Computed values

[HSE06 ΔSCF] amorphous SiO2 on amorphous InGaZnO4, Zn atom (bonded to 4 O at 1.94 to 2.00 Å; 4.1 Å from the defect's centre; 3.1 Å into the amorphous InGaZnO4 from the interface) at a Ga vacancy with added H (charge -2; 2.9 Å into the amorphous InGaZnO4 from the interface) in a stack (remark: atoms' shifts narrowly missed their lab check; one small model of the interface; includes a wider rearrangement of the stack): Zn 2p CLS vs. the same atom with the defect absent = -0.89 eV
[RPBE on r²SCAN geometries] wolfram (space group No. 229), substitutional Ni solute on the W site at a coherent (112) twin boundary (remark: not checked against measurements): segregation energy at the site closest to the fault plane (negative = bound) = -0.116 eV, minimum segregation energy among sites near the fault, negative if attractive = -0.564 eV
[r²SCAN+rVV10] P-doped silica glass (PSG, atomic P/Si = 1/8, Si32P4O74 supercell), reaction P-O + HCl → P-Cl + H-O of one molecule with one P-O bond, one 1.58 Å bond screened for low product energy, nearest neighbours 4 O for the attacked P and 1 P plus 1 Si for the leaving O, whose bond angle is 143° (remark: the glass is a bond-switching model; rough, as the saddle's unstable mode wasn't resolved): zero-point vibrational energy (ZPVE) correction to the saddle-point energy relative to the free molecule and the gas-free glass = 0.07 eV
[r²SCAN+rVV10//rev-vdW-DF2] hydrogen loss from adsorbed CH2NH (CH2NH* → CHNH* + H*) on the Ni/Si-terminated NiSi(010) slab with bulk axes b < a < c (remark: the same calculation in rev-vdW-DF2 missed its lab check): activation energy (Ea) relative to the adsorbed reactant state = 1.09 eV, transition-state energy referenced to the vapour-phase reactant = -1.78 eV
[PBEsol ΔSCF on HSE06 geometries] amorphous HfO2 on amorphous Al2O3, O atom (bonded to 3 Hf at 2.04 to 2.21 Å; 5.0 Å from the defect's centre; 4.3 Å into the amorphous HfO2 from the interface) at an O vacancy (charge +1; spin moment 1 μB; 1.7 Å into the amorphous HfO2 from the interface) in a stack (remark: atoms' shifts narrowly missed their lab check; one small model of the interface; includes a wider rearrangement of the stack; the carrier is trapped on other atoms nearby): initial-state O 1s CLS vs. the mean line of the defect-free a-HfO2 interior = 0.47 eV, final-state shift ΔEFS(O 1s) vs. the mean line inside a-HfO2 without the defect = 0.02 eV
[scalar-relativistic PBE0] an isolated pair of neutral Be and Kr atoms, lowest electronic state found, relative to the separate atoms (remark: not checked against measurements): interaction energy at a separation of 2.4 Å = 0.656 eV, interaction energy at a separation of 2.6 Å = 0.407 eV, interaction energy at a separation of 2.8 Å = 0.244 eV, interaction energy at a separation of 3 Å = 0.140 eV, interaction energy at a separation of 3.25 Å = 0.064 eV, interaction energy at a separation of 3.5 Å = 0.025 eV
[PBEsol] fully strained (unrelaxed in-plane) epitaxial Al layer on Pt(100) (remark: the same calculation in r2SCAN+rVV10 missed its lab check on wetting): per-atom energy of deposited monolayer 1 relative to the unstrained bulk metal (negative if the film wets the substrate) = -1.41 eV, layer-resolved formation energy per atom, ML 2, relative to unstrained bulk metal = -0.28 eV, layer-resolved formation energy per atom, ML 3, relative to unstrained bulk metal = -0.02 eV, γ(1 ML/substrate) − γ(bare substrate), with μ_metal = E_bulk = -2.94 J/m², monolayer binding energy per adatom, relative to atoms in vacuum, for the first ML (> 0 if bound) = 5.22 eV, energy per atom for the first ML to go subsurface, under the outermost substrate layer = -1.36 eV
[r²SCAN+rVV10//rev-vdW-DF2] cyclic adsorbate cyclo[C(CH2CH3)CH2CH2CHCHCH] on a Mo(110) slab (remark: the same calculation in rev-vdW-DF2 missed its lab check on binding energies): Gibbs free energy change on adsorption (harmonic) at 200 °C and 10 Pa = -1.70 eV, Gibbs free energy change on adsorption (harmonic) at 300 °C and 10 Pa = -1.40 eV, Gibbs free energy change on adsorption (harmonic) at 400 °C and 10 Pa = -1.10 eV